crystal, space group, method, shear modulus [GPa], Young's modulus [GPa]
BiMg2O4, "Fd-3m, no. 227", DFT-r2SCAN, 44, 119
Gd5O12Y3, "I2_12_12_1, no. 24", DFT-r2SCAN, 61, 161